When electrons in TiRhAs (Pnma) is calculated with r2SCAN + SOC (remark: The undoped crystal's own electrons and holes change the coefficient by 10 μV/K or more up to 10²⁰ per cm³ at 300 K, up to 10²¹ at 600 K and up to 10²¹ at 900 K, and the second set's often at heavier doping and lower temperature too. Those values, of which some even have their sign reversed, hang on the overlap, and on giving electrons and holes the same relaxation time. r2SCAN can close a real gap. HSE06 gives these bands no gap), the maximum PF/τ at 300 K is 3.9 ×10¹⁰ W/(m K² s), the maximum PF/τ at 600 K is 5.1 ×10¹⁰ W/(m K² s) and the maximum PF/τ at 900 K is 2.4 ×10¹⁰ W/(m K² s).
When the In 3d photoelectron line of c-In2O3 (reference: indium, in space group 139) is calculated with r²SCAN, the core-level binding energy referenced to the VBM is 442.39 eV, the core-level ΔEb is -1.51 eV, the initial-state contribution to the core-level shift is -3.19 eV and the final-state part of the XPS binding energy shift is 1.68 eV.
When holes in BaGa4O7 (P63/m) is calculated with HSE06 + SOC, the Seebeck coefficient S at T = 900 K and doping concentration 1e+18 cm⁻³ is 862 μV/K, the Seebeck coefficient S at T = 900 K and doping concentration 1e+19 cm⁻³ is 664 μV/K, the Seebeck coefficient S at T = 900 K and doping concentration 1e+20 cm⁻³ is 466 μV/K and the Seebeck coefficient S at T = 900 K and doping concentration 1e+21 cm⁻³ is 269 μV/K.
When monoclinic Tb3ONSe2 (C2/m, monoclinic) (calculated at 300 K) is calculated with r²SCAN, the third-order force as a percentage of the second-order force for classical thermal displacements is 15, the four-phonon share of heat-carrying phonon scattering in per cent is 12 and the percentage contribution of tunneling to thermal conductivity is 3.